formula; system; theory; remark; Fermi-referenced Ru 3d5/2 XPS binding energy calibrated to a single measured peak [eV]; XPS chemical shift of Ru 3d5/2 from the substrate component [eV]
clean (0001) surface of ruthenium; "surface Ru atom (bonded to 9 Ru, and to C of the adsorbate; level with the adsorbate-free surface's top heavy atom; one of 3 alike) beside reacted SiMe3(OEt) (split into C4H11OSi (on Ru) and CH3 (on Ru)), at a coverage of 0.99/nm²"; RPBE ΔSCF on r2SCAN+rVV10 geometries; "its lab check passed, but had no case like this; other products may be lower"; 279.74; -0.26